DFT results

At the r2SCAN meta-GGA level, a Zn atom (bonded to 4 O; 3.10 Å from the defect) at an O vacancy (charge 0; the missing O was bonded to 2 In and 2 Zn; nearest metals In at 1.3 Å, Zn at 2.1 Å, In at 2.4 Å, Zn at 3.1 Å and Zn at 3.1 Å) in amorphous multicomponent oxide with In, Ga and Zn cations in a mole ratio of 2:1:3 (remark: not checked against measurements; a learned potential made the glass; with the core hole its sign may differ) shows an initial-state Zn 1s binding-energy shift (relative to its element's mean in the defect-free film) of 0.32 eV and an initial-state Zn 1s binding-energy shift (relative to the same atom without the defect) of 0.10 eV. At the r2SCAN meta-GGA level, Y₂O₃ (Ia3̄) (bixbyite-type, [110] tensile loading, all other stress components relaxed) shows a transverse strain (along [001], at 15% tensile strain) of -6.5 %, a transverse strain (along [001], at 17.5% tensile strain) of -7.2 % and a transverse strain (along [001], at 20% tensile strain) of -7.8 %. At the PBEsol ΔSCF on r²SCAN+rVV10 geometries level, an N atom (in a molecule with no bond to the surface; bonded to 2 C and Si; accepting an H bond from O) of intact adsorbed SiH3(NMe2) on SiO₂(101) (α-cristobalite, single SiOH: 4.9 nm⁻²) (coverage 0.61 × 10¹⁴ cm⁻²) (remark: not checked against measurements) shows a core-level N 1s binding-energy shift (relative to N bonded to 2 C and Si in gaseous SiH3(NMe2)) of 0.41 eV. At the DFT (PBEsol) level, the band of the Ti-O stretch of OH bonded to Ga and Ti (mixed with the Ga-O stretch of O bonded to Ga and Ti; one mode per cell) at the reacting site after the step O-H* + TiCl4 → O-TiCl3* + HCl on amorphous InGaZnO₄ slab bearing 6.9 OH per square nanometer of surface (A_cell = 1.2 nm²) (remark: such values missed their lab check in r2SCAN+rVV10; one small patch, and a learned potential made the glass; the product may have lower forms) shows a harmonic wavenumber of 488 cm-1. According to r2SCAN meta-GGA, ZnO (P63mc) with Ta on 1.39% of the Zn sites (5.9×10²⁰ cm⁻³) (periodic array of neutral dopants, at the undoped r2SCAN lattice, site symmetry 3m, no spin-orbit coupling) (remark: not checked against measurements; another form is close in energy, and other methods may prefer it; one dopant per cell can't show mixed charge states) has a number of free electrons per dopant of 1. At the r²SCAN+rVV10//rev-vdW-DF2 level, AlCl₂(ad) → AlCl(ad) + Cl(ad) on Al/Co-terminated CoAl(110) precovered with 5.5 × 10¹⁴ P atoms/cm² (lateral cell area: 0.91 nm²) (remark: the same calculation in rev-vdW-DF2 missed its lab check on clean surfaces' barriers; the energy of spin polarization is rev-vdW-DF2's; the saddle has no imaginary mode on a rigid slab; the surface itself rearranges; the slab's lower magnetic state isn't used) shows a reverse activation barrier from the separately adsorbed products of 0.26 eV. At the RPBE on r²SCAN geometries level, the Zr(Mo) defect in AlMo₃ (Pm3̄n) (remark: not checked against measurements) shows a solution energy (against bulk Zr and bulk Mo) of 0.25 eV. According to r2SCAN meta-GGA, interstitial O in V2N (P-31m) (another low site, O takes a site of N and pushes that atom out, O next to 6 V and 1 N, host N displaced off the lattice sites, 0.17 Å from the nearest ideal N site) has a Bader charge of O of -1.35 e and a Bader volume of O of 8.3 Å³.